According to r²SCAN, RaPb2P2 (P-3m1) (remark: doubtful) has an electron band mass of 0.44 mₑ.

According to mTASK, Mg2In2O5 (P63/mmc, no. 194) has an electron band mass of 0.33 mₑ.

At the r²SCAN level, BaPbAl4Se4Te4 (C222) shows an electron band mass of 0.98 mₑ.

At the HSE06+D3 level, tantala (P-1, no. 2) shows an electron band mass of 0.80 mₑ.

At the r²SCAN level, Rb2Cu2TiS4 (P42/mcm, no. 132) (under biaxial strain of +1% in the (001) plane, other dimensions fixed) shows an electron band mass of 1.03 mₑ.

According to LDA, YAgTe2 (C2/m, no. 12) has an electron band mass of 0.67 mₑ.

According to r²SCAN, Pb2SnTiO6 (Fm-3m) (+1.5% biaxial strain in the (001) plane) has an electron band mass of 0.29 mₑ.

According to GGA-PBEsol, Nb2SbO7F (Cmmm) (-3% biaxial strain in the (001) plane) (remark: doubtful) has an electron band mass of 0.38 mₑ.

At the r2SCAN+rVV10 level, Cs2Ge2Se5 (P21/c, no. 14) shows an electron band mass of 0.49 mₑ.

According to GGA-PBEsol, HfTi2Ni4Sb4 (Ama2) (on the lattice of HfTi2Pt4Sb4) has an electron band mass of 0.62 mₑ.

According to GGA-PBEsol, SrCaZnS3 (Cmcm, no. 63) has an electron band mass of 0.43 mₑ.

At the HSE level, KScC2O6 (R-3, no. 148) (with the lattice vectors of KTlC2O6) shows an electron band mass of 1.29 mₑ.

At the r²SCAN level, magnesium aluminum oxide (R3m, no. 160) shows an electron band mass of 0.43 mₑ.

According to HSE, C12H30I4N2 (C2/m, no. 12) (under 6 GPa) has an electron band mass of 1.28 mₑ.

According to SG4, MgGaInSe2STe (P1, no. 1) has an electron band mass of 0.17 mₑ.

According to LDA, potassium hexabromostannate (I4/m, no. 87) has an electron band mass of 0.38 mₑ.

According to HISS, C14H16N2Se6 (P-1, no. 2) (under 4 GPa) has an electron band mass of 1.31 mₑ.

At the GGA-PBEsol level, ZnTlN3O6 (R3, no. 146) (with the lattice vectors of CdTlN3O6) (remark: doubtful) shows an electron band mass of 4.18 mₑ.

According to r2SCAN+D3(BJ), SbPSe4 (P-1, no. 2) has an electron band mass of 0.37 mₑ.

At the r²SCAN level, ilmenite-type zinc metatitanate (R-3, no. 148) (under biaxial strain of +3% in the (0001) plane, other dimensions fixed) shows an electron band mass of 3.18 mₑ.

At the HSE12s level, BAl2P2As (P3m1, no. 156) shows an electron band mass of 0.31 mₑ.

According to PBEsol+D3(BJ), C17H22B10 (P-1, no. 2) (under 0.5 GPa) has an electron band mass of 4.94 mₑ.

According to EV93, sulphur dioxide (Aea2, no. 41) (under 3 GPa) has an electron band mass of 2.15 mₑ.

According to PBEsol+D3, BiNS2F6 (Cmmm, no. 65) (remark: doubtful) has an electron band mass of 1.31 mₑ.